Computed values

At the LAK on r2SCAN geometries level, a Ga atom (bonded to 4 O and 1 H; to 4 O without the defect; 1.81 Å from the defect) at interstitial H (charge -1; as H on metal; nearest metals Ga at 1.7 Å, Ga at 1.8 Å, Ga at 2.5 Å, In at 2.8 Å and Ga at 3.2 Å) in amorphous InGaZnO4 cooled from the melt at 270 K/ps (remark: such values missed their lab check; a learned potential made the glass; usually not the lowest form at this charge; includes a lasting rearrangement of the glass) shows a quadrupole coupling C_Q of ⁷¹Ga of 16.4 MHz.